{"compound": "gas-phase oxidative addition Rh(C2H4)(acac) + SiH2Cl2 → RhH(SiHCl2)(C2H4)(acac)", "system": "acac: acetylacetonate", "method": "PW6B95-D3(BJ)//ωB97X-D3(BJ)", "remark": "the same calculation in ωB97M-V missed its lab check on transition metals' reaction enthalpies; the bond is only partly broken in the product", "reaction enthalpy at 298 K [kJ/mol]": -171.2}
{"compound": "gas-phase reaction SiH2I2 + HF → SiHFI2 + H2", "method": "ωB97M-V//PBE0-D3(BJ) in PySCF", "reaction enthalpy at 298 K [kJ/mol]": -118.9}
{"compound": "gas-phase reaction CoCp2 → Co + [CH]1[CH][CH][CH]([CH]2[CH][CH][CH][CH]2)[CH]1", "method": "r2SCAN+rVV10//PBE0-D3(BJ)", "remark": "not checked against measurements; a ground state's spin is unsure", "reaction enthalpy at 298 K [kJ/mol]": 495.5}
{"compound": "gas-phase reaction HfCpCl3 + HOSiH2OSiH2OH → Hf(OSiH2OSiH2OH)CpCl2 + HCl", "system": "second reactant: a molecular model of a pair of neighbouring silanols; surface modeled: silica", "method": "r2SCAN-D4//ωB97X-D3(BJ)", "remark": "not checked against measurements", "reaction enthalpy at 298 K [kJ/mol]": -17.0}
{"compound": "reaction of Pt(CH3)2(CO)2 with HCl to form Pt(CH3)Cl(CO)2 and CH4 in the gas phase", "method": "ωB97M-V//ωB97X-D3(BJ)", "remark": "this method missed its lab check on transition metals' reaction enthalpies", "reaction enthalpy at 298 K [kJ/mol]": -100.7, "Gibbs energy of reaction at 100 °C and 1 bar [kJ/mol]": -98.1, "Gibbs energy of reaction at 200 °C and 1 bar [kJ/mol]": -97.2, "Gibbs energy of reaction at 300 °C and 1 bar [kJ/mol]": -96.2, "Gibbs energy of reaction at 400 °C and 1 bar [kJ/mol]": -95.0}
{"compound": "gas-phase reaction SiMe3(NEt2) + NH3 → SiMe2(NH2)(NEt2) + CH4", "method": "ωB97M-V//PBE0-D3(BJ)", "reaction enthalpy at 298 K [kJ/mol]": -65.8, "Gibbs energy of reaction at 298 K and 1 bar [kJ/mol]": -63, "Gibbs energy of reaction at 500 K and 1 bar [kJ/mol]": -61, "Gibbs energy of reaction at 700 K and 1 bar [kJ/mol]": -59}
{"compound": "homogeneous gas reaction in which TiBr4 and BH3 swap ligands to yield TiHBr3 and BH2Br", "method": "r2SCAN-D4//ωB97X-D3(BJ)", "remark": "not checked against measurements", "reaction enthalpy at 298 K [kJ/mol]": 95.4}
{"compound": "gas-phase reaction CH3CH(CH3)CH(CH3)CH3 → 2 CH3CHCH3", "method": "ωB97M(2)//PBE0-D3(BJ)", "remark": "not checked against measurements", "reaction enthalpy at 298 K [kJ/mol]": 356.9}
{"compound": "gas-phase reaction RhCp(CO)2 → RhCp(CO) + CO", "method": "optB88-vdW//PBE0-D3(BJ)", "remark": "not checked against measurements; a ground state's spin is unsure", "reaction enthalpy at 298 K [kJ/mol]": 239.2}
{"compound": "gas-phase reaction Ga(OtBu)3 + HF → GaF(OtBu)2 + tBuOH", "method": "ωB97M(2)//PBE0-D3(BJ)", "remark": "not checked against measurements", "reaction enthalpy at 298 K [kJ/mol]": -17.4}
{"compound": "gas-phase reaction MgI2 + H2O → MgI(OH) + HI", "method": "ωB97M-V//PBE0-D3(BJ)", "remark": "not checked against measurements", "reaction enthalpy at 298 K [kJ/mol]": 76.9, "Gibbs energy of reaction at 298 K and 1 bar [kJ/mol]": 72, "Gibbs energy of reaction at 500 K and 1 bar [kJ/mol]": 67, "Gibbs energy of reaction at 700 K and 1 bar [kJ/mol]": 62}
{"compound": "the gas-phase reaction Ta(CH3)3Cl2 → Ta(CH2)(CH3)Cl2 + CH4", "method": "r2SCAN+rVV10//PBE0-D3(BJ)", "remark": "not checked against measurements", "reaction enthalpy at 298 K [kJ/mol]": 65.9}
{"compound": "oxidative addition reaction RhCl(PF3) + SiH4 → RhH(SiH3)Cl(PF3) in the gas phase", "method": "PW6B95-D3(BJ)//ωB97X-D3(BJ)", "remark": "the same calculation in ωB97M-V missed its lab check on transition metals' reaction enthalpies", "reaction enthalpy at 298 K [kJ/mol]": -170.6}
{"compound": "formation of ZnCl and HCl from ZnCl2 and a free H atom via gas-phase abstraction", "method": "CCSD(T)//ωB97X-D3(BJ)", "reaction enthalpy at 298 K [kJ/mol]": 8.1}
{"compound": "reaction of AlF3 with HI to form AlF2I and HF in the gas phase", "method": "PW6B95-D3(BJ)//ωB97X-D3(BJ)", "reaction enthalpy at 298 K [kJ/mol]": 35.0}
{"compound": "reaction of SiH2Cl2 with HCl to form SiHCl3 and H2 in the gas phase", "method": "ωB97M-V//ωB97X-D3(BJ)", "reaction enthalpy at 298 K [kJ/mol]": -82.5, "Gibbs energy of reaction at 100 °C and 1 bar [kJ/mol]": -71.8, "Gibbs energy of reaction at 200 °C and 1 bar [kJ/mol]": -69.2, "Gibbs energy of reaction at 300 °C and 1 bar [kJ/mol]": -66.9, "Gibbs energy of reaction at 400 °C and 1 bar [kJ/mol]": -64.8}